Computed values

We ran DFT (r2SCAN) on a Ga atom (bonded to 4 O; 2.82 Å from the defect) at interstitial H (charge +1; as a hydroxyl; nearest metals In at 2.4 Å, Ga at 2.5 Å, Ga at 2.6 Å, Ga at 2.8 Å and Ga at 3.0 Å) in amorphous oxide with a metal composition of In:Ga:Zn = 1:4:1 (remark: such values missed their lab check; a learned potential made the glass) and found that its quadrupole coupling C_Q of ⁷¹Ga is -17.5 MHz and its field-gradient asymmetry η is 0.47. We ran DFT (r2SCAN) on a Ga atom (neighbours O at 1.80, 1.81, 1.83 and 1.93 Å; nearest metal Ga at 2.85 Å; 1.8 Å from the defect) at an O vacancy (charge +2; the missing O was bonded to 2 Ga and 1 Zn; nearest metals Ga at 1.8 Å, Zn at 2.0 Å, Ga at 2.1 Å, Ga at 3.3 Å and Ga at 3.7 Å) in amorphous InGaZnO4 of low density (5.53 g/cm³) (remark: such values missed their lab check; a learned potential made the glass) and found that its quadrupole coupling C_Q of ⁷¹Ga is 23.2 MHz and its field-gradient asymmetry η is 0.56. When a Ga atom (bonded to 4 O; 3.75 Å from the defect) at interstitial H (charge +1; as a hydroxyl; nearest metals Ga at 2.4 Å, In at 2.6 Å, In at 2.6 Å, In at 2.9 Å and In at 3.2 Å) in amorphous In-Ga oxide (In:Ga = 1:1) is calculated with LAK on r2SCAN geometries (remark: such values missed their lab check; a learned potential made the glass), the quadrupole coupling C_Q of ⁷¹Ga is 18.1 MHz. We ran LAK on r2SCAN geometries on a Ga atom (bonded to 5 O; 3.38 Å from the defect) at interstitial H (charge +1; as a hydroxyl; nearest metals Ga at 2.4 Å, Ga at 2.5 Å, Ga at 2.8 Å, Ga at 3.3 Å and Ga at 3.3 Å) in amorphous Ga2O3 (remark: such values missed their lab check; a learned potential made the glass; includes a lasting rearrangement of the glass) and found that its quadrupole coupling C_Q of ⁷¹Ga is -21.3 MHz.